Computed values

Calculations on SnRu$_2$Mn (space group No. 166) (in the MnRu$_2$Ga lattice) with CHGNet 0.3.0 (machine-learned potential) yield a highest phonon frequency at q = 0 for the cell used in the calculation of 248.3 cm-1. Calculations on RaBa2Se3 (space group P-3m1) with PET-MAD-S 1.6 (machine-learned potential) yield a highest phonon frequency at q = 0 for the cell used in the calculation of 160.6 cm-1. Calculations on In$_2$TeSe (space group No. 8) with r²SCAN+D3(BJ) yield a highest phonon frequency at q = 0 for the cell used in the calculation of 215.8 cm-1 and a mixing enthalpy with respect to R3m InSe and R3m InTe of 8.580 meV per atom. Calculations on Cd$_3$Ca$_2$SrO$_6$ (space group No. 12) with DFT-HSE06 yield a highest phonon frequency at q = 0 for the cell used in the calculation of 479.0 cm-1 and a mixing enthalpy with respect to C2/m SrCa$_5$O$_6$ and C2/m SrCd$_5$O$_6$ of -11.17 meV per atom. Calculations on AuLaSbH (space group No. 156) with DFT-PBEsol yield a highest phonon frequency at q = 0 for the cell used in the calculation of 1314 cm-1. With DFT-r2SCAN, we obtain for SiGeO$_4$ (space group No. 15) a highest phonon frequency at q = 0 for the cell used in the calculation of 1137 cm-1 and a mixing enthalpy with respect to C2/c SiO$_2$ and C2/c GeO$_2$ of 12.54 meV per atom. With DFT-PBEsol, we obtain for Zn$_2$Mg$_2$SSe$_3$ (space group No. 25) a highest phonon frequency at q = 0 for the cell used in the calculation of 343.9 cm-1. With DFT (LDA), we obtain for Sb$_2$Se$_2$S (space group No. 12) a highest phonon frequency at q = 0 for the cell used in the calculation of 219.9 cm-1. With DFT-r2SCAN, we obtain for HgCdSTe (space group P3m1) a highest phonon frequency at q = 0 for the cell used in the calculation of 242.2 cm-1. Calculations on V$_2$AuCuO$_6$ (space group No. 146) with MACE-MPA-0 (machine-learned potential) yield a highest phonon frequency at q = 0 for the cell used in the calculation of 675.8 cm-1. Calculations on Sn5SiN8 (space group Pm) with DFT-PBEsol yield a highest phonon frequency at q = 0 for the cell used in the calculation of 890.6 cm-1. Calculations on AgInGa4S4Se4 (space group P-42m) with DFT-HSE06 yield a highest phonon frequency at q = 0 for the cell used in the calculation of 355.8 cm-1 and a mixing enthalpy with respect to P$\bar{4}$2m AgIn$_5$S$_4$Se$_4$ and P$\bar{4}$2m AgGa$_5$S$_4$Se$_4$ of 9.789 meV per atom. Calculations on vanadium(II) chloride (VCl$_2$) (space group No. 12) (under +3% shear between [010] and [001]) with HSE06+D3(BJ) yield a highest phonon frequency at q = 0 for the cell used in the calculation of 324.4 cm-1, a highest spin magnetic moment among all atomic sites of 2.596 Bohr magnetons, a strain energy E$_s$ of 0.567 meV per atom and a shearing stress (τ) of 0.293 GPa. With DFT-HSE06, we obtain for K$_4$Rb$_4$SeS$_3$ (space group No. 6) a highest phonon frequency at q = 0 for the cell used in the calculation of 190.3 cm-1 and a mixing enthalpy with respect to Pnma RbKS and Pnma RbKSe of 1.995 meV per atom. With DFT (LDA), we obtain for K2TlGaSe6 (space group Cm) a highest phonon frequency at q = 0 for the cell used in the calculation of 198.2 cm-1. Calculations on PbCs$_2$ClI$_2$Br$_3$ (space group No. 42) with DFT-HSE06 yield a highest phonon frequency at q = 0 for the cell used in the calculation of 226.7 cm-1. With DFT-HSE06, we obtain for cubic barium zirconate a highest phonon frequency at q = 0 for the cell used in the calculation of 811.7 cm-1. With DFT-r2SCAN, we obtain for B2AsP (space group Pmc21) a highest phonon frequency at q = 0 for the cell used in the calculation of 787.9 cm-1 and a mixing enthalpy with respect to P63mc BP and P63mc BAs of 8.456 meV per atom. Calculations on Co3InC (space group Pm-3m) with PET-OMat-S (machine-learned potential) yield a highest phonon frequency at q = 0 for the cell used in the calculation of 666.6 cm-1. Calculations on Cs2ZrBr5Cl (space group Cm) with DFT-r2SCAN yield a highest phonon frequency at q = 0 for the cell used in the calculation of 292.4 cm-1 and a mixing enthalpy with respect to P$\bar{3}$m1 Cs$_2$ZrCl$_6$ and P$\bar{3}$m1 Cs$_2$ZrBr$_6$ of 2.181 meV per atom. With DFT-r2SCAN, we obtain for Cs2NaAsBr5Cl (space group I4mm) a highest phonon frequency at q = 0 for the cell used in the calculation of 207.9 cm-1 and a mixing enthalpy with respect to Fm$\bar{3}$m Cs$_2$NaAsBr$_6$ and Fm$\bar{3}$m Cs$_2$NaAsCl$_6$ of 2.353 meV per atom. With DFT-r2SCAN, we obtain for LaKCs$_2$I$_6$ (space group No. 225) a highest phonon frequency at q = 0 for the cell used in the calculation of 147.4 cm-1. With DFT-PBEsol, we obtain for LuSeO$_3$F (space group No. 11) a highest phonon frequency at q = 0 for the cell used in the calculation of 840.0 cm-1. Calculations on AgPt$_3$ (space group No. 65) with EAM (force field) yield a highest phonon frequency at q = 0 for the cell used in the calculation of 220.9 cm-1. Calculations on Cd$_2$Na$_2$RbCsO$_4$ (space group No. 8) with DFT-PBEsol yield a highest phonon frequency at q = 0 for the cell used in the calculation of 468.8 cm-1 and a mixing enthalpy with respect to C2/m CsNaCdO$_2$ and C2/m RbNaCdO$_2$ of 1.121 meV per atom. Calculations on Bi$_2$CaBa$_4$O$_2$ (space group No. 123) with DFT-HSE06 yield a highest phonon frequency at q = 0 for the cell used in the calculation of 412.1 cm-1 and a mixing enthalpy with respect to P4/mmm Ba$_5$Bi$_2$O$_2$ and P4/mmm Ca$_5$Bi$_2$O$_2$ of -15.93 meV per atom. Calculations on Cu2CoIrS4 (space group Pm) with DFT-HSE06 (remark: doubtful) yield a highest phonon frequency at q = 0 for the cell used in the calculation of 447.5 cm-1 and a mixing enthalpy with respect to P21/m CuIrS$_2$ and P21/m CuCoS$_2$ of 10.15 meV per atom. With DFT-PBEsol, we obtain for PbAl (space group No. 123) a highest phonon frequency at q = 0 for the cell used in the calculation of 178.3 cm-1. Calculations on AuSI (space group No. 2) with PET-MAD-S 1.6+D3(BJ) (machine-learned potential) yield a highest phonon frequency at q = 0 for the cell used in the calculation of 399.7 cm-1. Calculations on Tl$_2$SBr$_2$Cl$_4$ (space group No. 139) with DFT-HSE06 yield a highest phonon frequency at q = 0 for the cell used in the calculation of 336.9 cm-1. With DFT-r2SCAN, we obtain for SnCa$_2$Se$_2$S (space group No. 44) a highest phonon frequency at q = 0 for the cell used in the calculation of 230.9 cm-1 and a mixing enthalpy with respect to Immm Ca$_2$SnS$_3$ and Immm Ca$_2$SnSe$_3$ of 7.601 meV per atom. With SOGGA11, we obtain for Bi4AsPSe3S (space group Cm) a highest phonon frequency at q = 0 for the cell used in the calculation of 338.4 cm-1.